DFT results

Q: What does hybrid DFT (HSE06) give for a Ga dangling bond (backed by three N) with added Cl near the interface of Al2O3 on Al0.25Ga0.75N(0001) (0.8 Å from the Al2O3/Ga-face Al0.25Ga0.75N(0001) interface (interface 1), on the Al0.25Ga0.75N side) (remark: one site in one model; the passivant also bonds to other atoms)?
A: The total spin magnetization in charge state +2 is 0.00 μB, the minimum bond length at the Cl atom (Cl–N bond), charge state +2 is 1.814 angstrom and the IAO charge of the Cl atom, charge state +2 is 0.34 e.

Task: estimate the HSE06+D3(BJ) result for an O vacancy with added F near the interface of amorphous HfO2 on monolayer MoS2 (1.1 Å into the a-HfO2 from interface 1) (remark: one site in one model).
Answer: total spin magnetization in charge state +1 0.00 μB, minimum bond length at the F atom (F–Hf bond), charge state +1 2.069 angstrom and IAO charge of the F atom, charge state +1 -0.50 e

Task: estimate the hybrid DFT (HSE06) result for a near-interface O vacancy with H incorporated in an amorphous Al2O3/bixbyite In2O3(001) stack (in the bixbyite In2O3 region, d = 4.7 Å from interface 1) (remark: one site in one model; the passivant doesn't stay bonded at the defect; its depth differs with its charge).
Answer: total spin magnetization in charge state +3 0.00 μB, minimum bond length at the H atom (H–O bond), charge state +3 0.966 angstrom and IAO charge of the H atom, charge state +3 0.37 e

Task: estimate the hybrid DFT (HSE06) result for O_i (intralayer) in free-standing monolayer 2H-MoS2 (remark: the same atoms are lower as another defect; such sites, shapes and spins missed their lab check).
Answer: total spin moment, charge state +1 1 μB, minimum O–Mo distance for defect charge +1 1.96 angstrom, Bader (QTAIM) charge of the O atom, q = +1 -0.99 e, total spin moment, charge state 0 0.0 μB, minimum O–Mo distance for defect charge 0 1.93 angstrom and Bader (QTAIM) charge of the O atom, q = 0 -1.13 e

Task: estimate the hybrid DFT (HSE06) result for an adatom of F on free-standing monolayer InSe (remark: the same atoms are lower as another defect; such sites, shapes and spins missed their lab check).
Answer: total spin moment, charge state +1 0.0 μB, minimum F–In distance for defect charge +1 1.95 angstrom, Bader (QTAIM) charge of the F atom, q = +1 -0.74 e, total spin moment, charge state 0 1 μB, minimum F–In distance for defect charge 0 1.96 angstrom and elevation of the fluorine atom above the sheet's outer plane of atoms with charge 0 2.46 angstrom

Q: What does hybrid DFT (HSE06) give for oxygen-vacancy–hydrogen complex near the interface of an amorphous SiO2 film on amorphous InGaZnO4 (6.4 Å into the a-InGaZnO4 from interface 1) (remark: one site in one model; the passivant doesn't stay bonded at the defect)?
A: The total spin magnetization in charge state +3 is 0.00 μB, the minimum bond length at the H atom (H–O bond), charge state +3 is 1.006 angstrom and the IAO charge of the H atom, charge state +3 is 0.35 e.

Q: What does hybrid DFT (HSE06) give for an O vacancy near the SiO2/4H-SiC interface on the polar basal-plane faces (1.7 Å deep in a-SiO2 on C-face 4H-SiC (000-1), interface 2, 2 Si neighbours) (remark: one site in one model)?
A: The total spin magnetization in charge state +1 is 1 μB, the shortest Si···Si separation across the vacancy, charge state +1 is 3.82 angstrom and the maximum Hirshfeld spin moment on a single atom (Si), charge state +1 is 0.64 μB.

Task: estimate the hybrid DFT (HSE06) result for a freestanding 2H-phase WS2 monolayer with one W atom replaced by Nb under 2% in-plane biaxial tension (remark: such sites, shapes and spins missed their lab check).
Answer: total spin moment, charge state +1 0.0 μB, minimum Nb–S distance for defect charge +1 2.46 angstrom, Bader (QTAIM) charge of the Nb atom, q = +1 1.73 e, total spin moment, charge state 0 1 μB, minimum Nb–S distance for defect charge 0 2.46 angstrom and Bader (QTAIM) charge of the Nb atom, q = 0 1.72 e

Task: estimate the hybrid DFT (HSE06) result for a Si dangling bond back-bonded to three O atoms near the interface of SiO2 on Si0.75Ge0.25(001) strained to Si (3.6 Å into the a-SiO2 from interface 2) (remark: one site in one model).
Answer: total spin magnetization in charge state +1 0.00 μB, minimum bond length at the Si atom (Si–O bond), charge state +1 1.548 angstrom and IAO charge of the Si atom, charge state +1 1.93 e

Task: estimate the hybrid DFT (HSE06) result for H interstitial near the amorphous Al2O3/amorphous InGaZnO4 interface (site in a-InGaZnO4 at 0.8 Å from interface no. 1, bound to 1 O in the +1 state and to 1 Ga plus 1 Zn in the -1 state) (remark: one site in one model).
Answer: total spin magnetization in charge state +1 0.00 μB, minimum bond length at the H atom (H–O bond), charge state +1 0.988 angstrom and IAO charge of the H atom, charge state +1 0.39 e

Task: estimate the hybrid DFT (HSE06) result for interstitial H near the interface of amorphous Al2O3 on amorphous InGaZn4O7 (4.5 Å into the amorphous Al2O3 from interface 1, bonded to 1 O at charge +1, bonded to 2 Al at charge -1) (remark: one site in one model).
Answer: total spin magnetization in charge state +1 0.00 μB, minimum bond length at the H atom (H–O bond), charge state +1 0.976 angstrom and IAO charge of the H atom, charge state +1 0.40 e

Q: What does hybrid DFT (HSE06) give for oxygen-vacancy–hydrogen complex near the interface of an amorphous Al2O3 film on amorphous In3GaZn2O8 (5.2 Å into the a-Al2O3 from interface 1) (remark: one site in one model; the passivant doesn't stay bonded at the defect)?
A: The total spin magnetization in charge state +3 is 0.00 μB, the minimum bond length at the H atom (H–O bond), charge state +3 is 0.969 angstrom and the IAO charge of the H atom, charge state +3 is 0.40 e.

Task: estimate the hybrid DFT (HSE06) result for As on Ga's site with added H near the interface of Al2O3 on As-terminated In0.5Ga0.5As(001) (8.3 Å into the In0.5Ga0.5As from interface 1, the upper As-terminated (001) face of In0.5Ga0.5As against Al2O3) (remark: one site in one model; the passivant doesn't stay bonded at the defect).
Answer: total spin magnetization in charge state +1 0.00 μB

Q: What does hybrid DFT (HSE06) give for P on Se's site in free-standing monolayer 1T-ZrSe2 (remark: such sites, shapes and spins missed their lab check)?
A: The total spin moment, charge state +2 is 1 μB, the minimum P–Se distance for defect charge +2 is 2.34 angstrom, the Bader (QTAIM) charge of the P atom, q = +2 is -0.53 e, the total spin moment, charge state +1 is 0.0 μB, the minimum P–Se distance for defect charge +1 is 2.40 angstrom and the Bader (QTAIM) charge of the P atom, q = +1 is -0.79 e.

Q: What does DFT (r2SCAN) give for a-SiOₓ with x = 1.5 and one extra La atom (q = +2, ensemble mean over amorphous models, lowest-energy site in each) (remark: the glass is a bond-switching model)?
A: The total magnetization is 1 μB.

Task: estimate the hybrid DFT (HSE06) result for substitutional defect (O2)_Te in an unsupported 2H-MoTe2 monolayer (remark: may be a broken-symmetry spin state; such sites, shapes and spins missed their lab check).
Answer: total spin moment, charge state -1 1 μB